DFT results

Ge3Si in P3, neutral Si monovacancy (VSi) (site 1 of 3), 72-atom cell, Ge-rich growth conditions
functional: HSE06
remark: doubtful: it includes the strain energy of another functional's geometry
defect formation enthalpy ΔH_f: 3.29 eV

Fr2PtH4 in I4/mmm, neutral Pt monovacancy (VPt), 28-atom supercell, referenced to the pure elements
functional: PET-MAD-S 1.6 (machine-learned potential)
defect formation enthalpy ΔH_f: 4.73 eV